DFT results

When the 119Sn Mössbauer spectrum of Sr₂Zn₃Al₄Sn (P4̄m2, tetragonal) is calculated with r2SCAN meta-GGA, the chemical isomer shift of tin relative to SnO₂ or CaSnO₃ is 1.88 mm/s, the QS(Sn) is 0.86 mm/s, the Sn-site V_zz is -10.4 ×10²¹ V/m² and the electric field gradient asymmetry η at the tin nucleus is 0.00.
We ran r2SCAN meta-GGA on the 119Sn Mössbauer spectrum of AgIn₄Sn (Fddd, orthorhombic) and found that its chemical isomer shift of tin relative to SnO₂ or CaSnO₃ is 2.69 mm/s, its QS(Sn) is 0.38 mm/s, its Sn-site V_zz is -4.38 ×10²¹ V/m² and its electric field gradient asymmetry η at the tin nucleus is 0.49.
When the 119Sn Mössbauer spectrum of Ca₈IrSn₂ (C2/m, monoclinic) is calculated with r2SCAN meta-GGA, the chemical isomer shift of tin relative to SnO₂ or CaSnO₃ is 1.82 mm/s, the QS(Sn) is 0.58 mm/s, the Sn-site V_zz is -6.21 ×10²¹ V/m² and the electric field gradient asymmetry η at the tin nucleus is 0.91.
When the 119Sn Mössbauer spectrum of Zr₃Zn₄Sn₂ (C2/m, monoclinic) is calculated with r2SCAN meta-GGA, the chemical isomer shift of tin relative to SnO₂ or CaSnO₃ is 1.60 mm/s, the QS(Sn) is -0.29 mm/s, the Sn-site V_zz is 3.32 ×10²¹ V/m² and the electric field gradient asymmetry η at the tin nucleus is 0.49.